formula; space group; system; theory; remark; result
CuLaSb2O7Cl; P4/mmm, no. 123; external pressure of 12 GPa; WC; -; "spin polarisation of the electronic states near the Fermi level -10.92 %; maximum site-projected spin moment 0.312 Bohr magnetons"
Pb2ZnS2Se; Cmc21; -; N12-SX; -; computed bandgap energy 1.72 eV
Y3RuPb3Ge2; P-62m; on the lattice of Y3RuGa3Ge2; optB88-vdW; doubtful; mean density of states in a window of roughly ±0.2 eV centred on E_F 0.454 states/eV per atom
TiGa2F8; C2/m; -; DFT-PBEsol; -; hole effective mass (harmonic mean over directions) 1.121 m0
LuYN2; P-3m1, no. 164; (0001) plane strained biaxially by +2.4%, remaining dimensions unchanged; PET-MAD-S 1.6 (machine-learned potential); -; "ΔE vs. the undeformed cell 18.92 meV atom⁻¹; average in-plane stress (tensile positive) 8.661 GPa"
Ga8RuU2; P4/mmm, no. 123; +1.6% uniaxial strain parallel to [001]; DFT-r2SCAN; "not the ground state; doubtful"; "maximum site-projected spin moment 2.305 Bohr magnetons; ΔE vs. the undeformed cell 1.911 meV atom⁻¹; σ (uniaxial, tension positive) 2.175 GPa"
NiGeO3; R32; R32 order with 88% unlike pairs; PET-OMat-S (machine-learned potential); not the ground state; atomic volume 9.8 Å^3/atom
GaCrVC; P-3m1, no. 164; -; DFT-PBEsol; -; "mean density of states in a window of roughly ±0.4 eV centred on E_F 0.699 states/eV per atom; ΔE relative to the P63mc configuration -2.092 meV atom⁻¹"